Simulation summary

LiCaMg [Cmcm]; r2SCAN meta-GGA; calculated band gap 0.00 eV
Hg3Re2O8S2 [#166]; HSE06 hybrid DFT; calculated band gap 4.87 eV